Calculated properties

Q: What does rev-vdW-DF2 give for AlCl3/Al3Ta(110) (Al termination, N(CH3)2 precoverage 3.6 nm⁻²) (periodic surface cell of 1.4 square nanometres)?
A: The smallest bond length between Al of the adsorbate and Ta of the surface is 2.73 angstrom, the nearest-neighbor distance from adsorbate Al to surface Al is 2.85 angstrom, the smallest bond length between Cl of the adsorbate and Al of the surface is 2.44 angstrom and the longest aluminum-chlorine bond length in the adsorbate is 2.39 angstrom.